| Crystal | Symmetry | Functional | Bulk modulus [GPa] |
|---|---|---|---|
| Pd4Al3In5 | P-43m | PET-OMAD-S (machine-learned potential) | 93 |
| GeSi9C2 | Pmm2 | PET-MAD-S 1.6 (machine-learned potential) | 116 |
| BaZrN2 | P4/nmm | r2SCAN | 108 |
| Zr2RuZn | P4/mmm | HSE06 | 147 |
| Ni2In | Fd-3m | MACE-MPA-0 (machine-learned potential) | 119 |
| InAg6Al | P-6m2 | MACE-MPA-0 (machine-learned potential) | 79 |
| BiGaO3 | R3c | PBEsol | 123 |
| SnSiO4 | Cmmm | PBEsol | 242 |